According to DFT-r2SCAN, V$_{Ga}$-mediated B$_{Ga}$ diffusion in gallium antimonide (path: the lowest for long-range travel, charge -3) (remark: not checked against measurements) has a migration barrier at a hydrostatic volume change of -1.5% of 2.595 eV, a migration barrier at a hydrostatic volume change of +1.5% of 2.586 eV, a migration barrier at -2% biaxial strain in the (001) plane in the most favourable orientation of 2.499 eV, a migration barrier at -1% strain under uniaxial stress along [110] in the most favourable orientation of 2.521 eV and a migration barrier at +1% strain under uniaxial stress along [110] in the most favourable orientation of 2.573 eV.